[DFT-r2SCAN] Hg3S2Se (P63mc), +3% biaxial strain in the (0001) plane, other dimensions held: strain energy per atom = 17.38 meV atom⁻¹, mean in-plane stress σ_∥ (positive = tensile) = 3.236 GPa